formula; symmetry; case; method; remark; result
ZnO; P63mc; wurtzite structure, in shear on (10-11) along [-12-10], other stresses relaxed; r²SCAN; -; true shear stress (at 31.5% shear strain) 5.59 GPa
TaN; Fm-3m; in shear on (111) along [11-2], other stresses relaxed; GGA-PBEsol; in r2SCAN the structure is unstable, or nearly so, even before it's strained; true shear stress (at 14% shear strain) 9.15 GPa
LiNbO₃; R3c; LiNbO₃ structure, sheared on the (011̄2) plane in the [011̄1̄] direction, all other stresses zero; r²SCAN; -; "true shear stress (at 15.8% shear strain) 10.1 GPa; true shear stress (at 16.6% shear strain) 9.96 GPa"
GaN; P6₃mc; ordered alloy formed by replacing 1 out of every 2 Ga atoms with Al, wurtzite phase, neutral P3m1 GaAlN₂ cell with complete (0001) layers of Al, sheared on the (101̄0) plane in the [1̄21̄0] direction, remaining stresses relaxed to zero; GGA-PBEsol; -; "true shear stress (at 1.4% shear strain) 1.60 GPa; true shear stress (at 3.5% shear strain) 3.97 GPa; true shear stress (at 7% shear strain) 7.74 GPa; true shear stress (at 10.5% shear strain) 11.1 GPa; true shear stress (at 14% shear strain) 14.0 GPa; true shear stress (at 17.5% shear strain) 16.2 GPa"